We ran r²SCAN+D3(BJ) on Nb substituting for Hf in 1T-HfTe2 in P-3m1 (1 in 9) and found that its a is 3.933 Å, its lattice parameter c is 6.765 Å, its average nearest-neighbor distance at the 6-coordinate dopant site is 2.836 Å and its volumetric strain based on volume per atom is -2.018 %.

We ran r2SCAN on tetragonal FePt4Pd4 in I4/mmm, no. 139 and found that its a is 8.289 Å, its lattice parameter c is 3.893 Å, its density ρ is 15.67 g/cm3, its avg. NN distance rNN is 2.716 Å and its closest atom–atom distance is 2.699 Å.

When Hf substituting for Zr in Zr4NbC4 in I4/m (1 in 16) is calculated with r2SCAN, the a is 7.328 Å, the lattice parameter c is 4.716 Å, the average nearest-neighbor distance at the 5-coordinate dopant site is 2.314 Å and the volumetric strain based on volume per atom is -0.241 %.

We ran rVV10 on In_{Cd} in monoclinic CdAt2 in C2/m, no. 12 (on 1 of 12 sublattice sites) and found that its a is 7.671 Å, its unit cell dimension b is 4.427 Å, its lattice parameter c is 7.468 Å, its average nearest-neighbor distance at the 6-coordinate dopant site is 3.216 Å and its volumetric strain based on volume per atom is -0.112 %.